{"compound": "copper(III) fluoride (CuF3)", "space_group": "R-3c, No. 167", "method": "WC", "lowest optical phonon frequency at Γ (imaginary shown as negative) [cm-1]": 146.1}
{"compound": "SrCaTi2F10", "space_group": "C2, No. 5", "method": "GGA-PBEsol", "ΔEf [eV atom⁻¹]": -3.58}
{"compound": "HfRh2Ga", "space_group": "I4/mmm", "method": "HSE", "density of states N(E) averaged over approximately EF ± 0.4 eV [states/eV per atom]": 0.446}
{"compound": "Sn5SSe3Te", "space_group": "R3m", "system": "on the lattice of Pb5SSe3Te", "method": "GGA-PBEsol", "average distance from each atom to its closest neighbor [Å]": 2.943, "avg. NN distance at the Sn site (6 neighbors) [Å]": 3.071}